First-principles data

r2SCAN-D4/SMD//B3LYP-D4 run on the aqueous cleavage of the Si-Si bond of Si(OSiH3)(SiH3)(OH)-SiH3 (a cluster model of silicon with oxygen) by F⁻, 3 further explicit waters, etchant at 1 mol/L, an alternative to the lowest path found, associative path (remark: this method missed its lab check; rough, as a constrained structure stands in for a saddle) finished: largest free energy barrier at 25 °C measured from the reactants or any preceding minimum = 41.9 kJ mol⁻¹
r2SCAN-D4/SMD//B3LYP-D4 run on neutral hydrolysis of the Si-O bond of Si(CF3)(OH)2-OSiH3 in water (cluster model of a low-k film or silane monolayer), 3 additional explicit water molecules, pure water, associative mechanism (remark: this method missed its lab check) finished: largest free energy barrier at 25 °C measured from the reactants or any preceding minimum = 41.6 kJ mol⁻¹, log10 of the per-bond transition state theory rate in s⁻¹ at 25 °C in pure H2O = 5.5
ωB97M-V/C-PCM//B3LYP-D4 run on the aqueous cleavage of the Si-Si bond of SiH2(SiH3)-SiH3 (a cluster model of silicon) by water, 6 further explicit waters, in pure water, an alternative to the lowest path found, associative path (remark: this method missed its lab check) finished: largest free energy barrier at 25 °C measured from the reactants or any preceding minimum = 135.7 kJ mol⁻¹
r2SCAN-D4/SMD//B3LYP-D4 run on the aqueous cleavage of the Si-Si bond of SiF3-SiH3 (a cluster model of silicon) by acid hydrolysis with H3O⁺, 3 further explicit waters, etchant at 1 mol/L, associative path (remark: this method missed its lab check; probably too high, as the hydronium must stay beside the bond) finished: largest free energy barrier at 25 °C measured from the reactants or any preceding minimum = 157.9 kJ mol⁻¹, log10(k_Eyring/s⁻¹) per bond at 25 °C with 1 mol/L etchant = -14.9
ωB97M-V/C-PCM//B3LYP-D4 run on Ge–Si bond oxidation in GeH(GeH3)(SiH3)-SiH3 (SiGe cluster model) by aqueous H2O2, with 3 more explicit water molecules and 1 mol dm⁻³ etchant, oxidation in more than one step, not the most favourable route found (remark: this method missed its lab check; ωB97M-V's barriers for Ge and SiGe are far above those from measured etch rates) finished: largest free energy barrier at 25 °C measured from the reactants or any preceding minimum = 148.5 kJ mol⁻¹
r2SCAN-D4/SMD//B3LYP-D4 run on Si–N bond cleavage by aqueous HF2⁻ in the silicon nitride cluster model SiF3-N(SiH3)2, etchant at 1 mol/L, no additional explicit waters, associative path (remark: this method missed its lab check; with so few waters the barrier may be far off; ωB97M-V's Si-N barriers are far below those from measured etch rates) finished: largest free energy barrier at 25 °C measured from the reactants or any preceding minimum = 43.6 kJ mol⁻¹, log10(k_Eyring/s⁻¹) per bond at 25 °C with 1 mol/L etchant = 5.2
ωB97M-V/C-PCM//B3LYP-D4 run on silicon nitride Si-N scission by OH⁻ with N(CH3)4⁺ (aqueous, cluster model Si(NHSiH3)2(NH2)-NH2), microsolvated by 3 additional H2O, c(preassociated etchant) = 1 mol/L, associative path (remark: this method missed its lab check; ωB97M-V's Si-N barriers are far below those from measured etch rates) finished: largest free energy barrier at 25 °C measured from the reactants or any preceding minimum = 51.7 kJ mol⁻¹, per-bond log10 TST rate (rate in s⁻¹) for 1 M preassociated etchant at T = 25 °C = 3.7
r2SCAN-D4/SMD//B3LYP-D4 run on Br2-driven aqueous oxidation of Si-H in the Si(OSiH3)3-H model cluster of native silicon oxide, 3 additional explicit water molecules, 1 M etchant, single-step oxidation (remark: this method missed its lab check) finished: largest free energy barrier at 25 °C measured from the reactants or any preceding minimum = 56.9 kJ mol⁻¹, log10(k_Eyring/s⁻¹) per bond at 25 °C with 1 mol/L etchant = 2.8
r2SCAN-D4/SMD//B3LYP-D4 run on the aqueous cleavage of the Si-Si bond of SiHF-Si on an edge of a ten-atom cage cut from silicon and capped with H, as on a (100) face (a cluster model of silicon) by HF2⁻ with NH4⁺, 3 further explicit waters, etchant at 1 mol/L, its parts already together, associative path (remark: this method missed its lab check) finished: largest free energy barrier at 25 °C measured from the reactants or any preceding minimum = 59.9 kJ mol⁻¹, per-bond log10 TST rate (rate in s⁻¹) for 1 M preassociated etchant at T = 25 °C = 2.3
ωB97M-V/C-PCM//B3LYP-D4 run on Si–O bond-breaking reaction of HF with the titanium silicate cluster SiF3-OTi(OH)3 in water, associative pathway, 3 additional explicit waters, etchant concentration 1 mol/L (remark: this method missed its lab check; the metal has fewer neighbors than in many solids, so may react far more easily than its film; the metal may hold too few waters; forms with a further bridge, which can be much lower, were left out) finished: largest free energy barrier at 25 °C measured from the reactants or any preceding minimum = 55.9 kJ mol⁻¹, log10(k_Eyring/s⁻¹) per bond at 25 °C with 1 mol/L etchant = 3.0
LC-ωPBE-D3(BJ)/SMD//B3LYP-D4 run on Ge-H cleavage, GeH2(GeH3)-H cluster for Ge, OH⁻ with N(CH3)4⁺, aqueous, 1 mol dm⁻³ preassociated etchant, 3 further water molecules treated explicitly, direct adduct-free route, not the lowest-lying one located (remark: this method missed its lab check; ωB97M-V's barriers for Ge and SiGe are far above those from measured etch rates) finished: largest free energy barrier at 25 °C measured from the reactants or any preceding minimum = 127.0 kJ mol⁻¹
PBE0-D3(BJ)/SMD//B3LYP-D4 run on reaction of the OH⁻ anion with WO2(OH)–OWO2OH (model compound for WO3) that cleaves the W–O linkage in water, with 3 extra water molecules treated explicitly, 1 mol L⁻¹ etchant, via hydrolysis (remark: this method missed its lab check; the vibrations don't confirm a saddle; the metal has fewer neighbors than in many solids, so may react far more easily than its film; the metal may hold too few waters; ωB97M-V's barriers on metals are below measured ones; forms with a further bridge, which can be much lower, were left out) finished: largest free energy barrier at 25 °C measured from the reactants or any preceding minimum = 41.1 kJ mol⁻¹, log10(k_Eyring/s⁻¹) per bond at 25 °C with 1 mol/L etchant = 5.6
PBE0-D3(BJ)/SMD//B3LYP-D4 run on HF2⁻-induced Si–Si bond breaking in SiH(OSiH3)(SiH3)–SiH3 in water (cluster model for native silicon oxide), associative pathway, 3 additional explicit waters, etchant concentration 1 mol/L (remark: this method missed its lab check) finished: largest free energy barrier at 25 °C measured from the reactants or any preceding minimum = 80.2 kJ mol⁻¹, log10(k_Eyring/s⁻¹) per bond at 25 °C with 1 mol/L etchant = -1.3
PBE0-D3(BJ)/SMD//B3LYP-D4 run on Si–Si hydrolysis of Si(SiH3)2F-SiH3 (silicon cluster model, aqueous, H3PO4-assisted), associative pathway, 3 additional explicit waters, etchant concentration 1 mol/L (remark: this method missed its lab check) finished: largest free energy barrier at 25 °C measured from the reactants or any preceding minimum = 111.7 kJ mol⁻¹, log10(k_Eyring/s⁻¹) per bond at 25 °C with 1 mol/L etchant = -6.8
r2SCAN-D4/SMD//B3LYP-D4 run on Si–O cleavage of Si(CH3)2(OH)–OSiH3 by the HO2⁻ anion in water, with the O–O bond of the anion intact, as a cluster model of low-k organosilicate, associative pathway, 3 additional explicit waters, etchant concentration 1 mol/L (remark: this method missed its lab check) finished: largest free energy barrier at 25 °C measured from the reactants or any preceding minimum = 60.6 kJ mol⁻¹, log10(k_Eyring/s⁻¹) per bond at 25 °C with 1 mol/L etchant = 2.2
ωB97M-V/C-PCM//B3LYP-D4 run on Ge–Si bond oxidation in Ge(SiH3)(OH)2-SiH3 (SiGe cluster model) by aqueous H2O2, with 6 more explicit water molecules and 1 mol dm⁻³ etchant, oxidation in more than one step, not the most favourable route found (remark: this method missed its lab check; rough, as a constrained structure stands in for a saddle; ωB97M-V's barriers for Ge and SiGe are far above those from measured etch rates) finished: largest free energy barrier at 25 °C measured from the reactants or any preceding minimum = 88.0 kJ mol⁻¹